First-principles data

[PBEsol] BaAg₂ZnSn (Imm2, #44) (remark: without LO-TO splitting): top optical phonon = 168 cm⁻¹
[MACE-MPA-0 (machine-learned potential)] La₂ZnPtO₆ (R3̄, #148) (remark: without LO-TO splitting): top optical phonon = 591 cm⁻¹
[PBEsol] In₅AlN₆ (P3m1, #156) (remark: without LO-TO splitting): top optical phonon = 730 cm⁻¹
[HSE06] Nb2MoRu (Fm-3m) (remark: without LO-TO splitting): top optical phonon = 243 cm⁻¹
[PET-OMat-S (machine-learned potential)] CrCo2Al (Fm-3m), -1% biaxial strain in the (001) plane (remark: without LO-TO splitting): top optical phonon = 353 cm⁻¹
[r2SCAN] Si2CN4 (Aea2), +2.4% uniaxial strain along [100], other dimensions held (remark: without LO-TO splitting): top optical phonon = 2315 cm⁻¹
[r2SCAN+rVV10] CoI₃ (R3̄, #148), at 6 gigapascals (remark: without LO-TO splitting): top optical phonon = 263 cm⁻¹
[MACE-MPA-0 (machine-learned potential)] MgCu₅ (Cmmm, #65) (remark: without LO-TO splitting): top optical phonon = 290 cm⁻¹
[HSE06] Mg₂Cu₃In (Cmmm, #65) (remark: without LO-TO splitting): top optical phonon = 270 cm⁻¹
[Stillinger-Weber (force field)] Cd₂Hg₂ZnS₅ (Imm2, #44) (remark: without LO-TO splitting): top optical phonon = 437 cm⁻¹
[PBEsol] KNbS₃ (Amm2, #38) (remark: without LO-TO splitting): top optical phonon = 415 cm⁻¹
[vdW-DF2] mercury(II) hexafluorosilicate (HgSiF₆) (R3̄, #148) (remark: without LO-TO splitting): top optical phonon = 624 cm⁻¹
[CHGNet 0.3.0 (machine-learned potential)] AlBAs2 (R3m) (remark: without LO-TO splitting): top optical phonon = 501 cm⁻¹
[GAM] MgHg2ZnSe4 (R3m), +2.4% uniaxial strain along [0001] (remark: without LO-TO splitting): top optical phonon = 258 cm⁻¹
[PET-OMat-S (machine-learned potential)] Lu₃C (Immm, #71) (remark: without LO-TO splitting): top optical phonon = 377 cm⁻¹
[r2SCAN] LuSb2O4Cl (P4/mmm) (remark: without LO-TO splitting): top optical phonon = 574 cm⁻¹